Computed values

- trigonal Ti3CN2 (space group P-3m1), neutral V_Ti center (next to 6 N), 24-atom cell: DFT-LDA average DOS within approximately ±0.4 eV of the Fermi level 0.255 states/eV per atom
- rhombohedral Pb3CdSe2Te2 (space group R-3m), neutral Pb_Cd center, 32-atom cell, from the pure elements: PET-MAD-S 1.6 (machine-learned potential) defect formation enthalpy ΔH_f -0.07 eV
- tetragonal EuY2Se4 (europium yttrium selenide) (space group I-42d), neutral V_Eu center, 28-atom cell, from the pure elements: PET-OMat-S (machine-learned potential) defect formation enthalpy ΔH_f 3.63 eV
- spinel cadmium gallate (space group Fd-3m), neutral Cd_Ga center, 28-atom cell, from the pure elements: DFT (PBEsol) (remark: doubtful) defect formation enthalpy ΔH_f 3.83 eV
- trigonal ordered Al0.75In0.25N (space group P3m1): DFT (PBE) mean atomic volume 11.9 Å³/atom
- cubic intermetallic VAg3 (space group Pm-3m), (111) facet, 4.8 Å film: DFT-LDA calculated band gap E_g 0.00 eV
- PtPdSi (space group F-43m), Ag substituting for Pd, 1 in 8: r2SCAN meta-GGA (remark: doubtful) substitution energy 1.61 eV
- triclinic Zn4SnGeSi2N8 (space group P1): WC hole conductivity effective mass (directional harmonic mean) 0.622 m0, formation energy referenced to the Pc phases of Zn2GeSiN4 and Zn2SnSiN4 1.018 meV/atom